DFT results

| crystal | case | theory | remark | Bader effective charge of the S being attacked [e] | net Bader charge on the departing S [e] | net Bader charge on the reacting molecule's Br [e] | QTAIM charge of the transferred H atom [e] |
|---|---|---|---|---|---|---|---|
| a-GeS2 | reaction S-S + HBr → S-Br + H-S of one molecule with one S-S bond, at one 2.06 Å bond picked as typical, with the attacked S bonded to 1 S and 1 Ge, and the leaving S to 1 S and 1 Ge at an angle of 94° to the bond, in the product | r2SCAN+rVV10 | a learned potential made the glass | -0.24 | -0.24 | -0.16 | 0.00 |